First-principles data

HSE06 on r2SCAN geometries run on glassy InGaZnO4, Zn atom (bonded to 4 O; 3.60 Å from the defect) at interstitial H (charge +1; as a hydroxyl; nearest metals Ga at 2.5 Å, Zn at 2.5 Å, Zn at 2.5 Å, Zn at 2.6 Å and Ga at 3.0 Å) (remark: such values missed their lab check; a learned potential made the glass) finished: electric quadrupole interaction constant C_Q(⁶⁷Zn) = 25.0 MHz